At the DFT-r2SCAN level, cubic Ba2PtFeZn6 (space group #225) (remark: doubtful) shows a density of states within about 0.2 eV of the Fermi level of 0.494 states/eV per atom.